crystal, system, method, remark, result
reactant complex of the gas-phase protolysis Ru(EtCp)(dmpd) + HCl → Ru(EtCp)Cl + Hdmpd, "singlet; Hdmpd: 2,4-dimethyl-1,3-pentadiene, dmpd: 2,4-dimethylpentadienyl", r²SCAN-D4//ωB97X-D3(BJ), not checked against measurements, enthalpy at 298 K relative to the separated reactants -35.2 kJ/mol
amorphous Ga-Zn oxide (Ga:Zn = 1:1), "O atom (bonded to 2 Ga and 1 Zn; 3.04 Å from the defect) at an O vacancy holding one H (charge -1; as H on metal; the missing O was bonded to 2 Ga and 2 Zn; nearest metals Ga at 1.5 Å, Ga at 1.6 Å, Zn at 1.9 Å, Zn at 2.4 Å and Zn at 2.9 Å)", LAK on r²SCAN geometries, "such values missed their lab check; a learned potential made the glass; metals trap two of the electrons, and in HSE06 such forms are almost never as stable as charge +1", quadrupole coupling C_Q of ¹⁷O 4.81 MHz